crystal	space group	method	states at Fermi level with spin-orbit coupling [per eV per atom]
Ni3Pt2Ga2	No. 12	r2SCAN	0.64
Li2US3	No. 12	r2SCAN	0.17
TaCoAu2	No. 99	r2SCAN	0.59
Ni3AuAs8	No. 148	r2SCAN	0.29